Simulation summary

Formula  Case  Method  Shift in the slab cell's dipole moment caused by adsorption (positive end towards vacuum counted as positive) [e Å]  Adsorption-energy ZPE correction [eV]  Entropy of adsorption in the harmonic approximation at 250 °C and 1 bar [J/(mol K)]
monoclinic HfO2(-111) hydroxylated to 2.3 OH/nm² at terminal sites and 2.3 OH/nm² at bridging sites  bis(ethylcyclopentadienyl)ruthenium adsorbed, 1.31 nm² cell  r2SCAN+rVV10  0.36  0.02  -189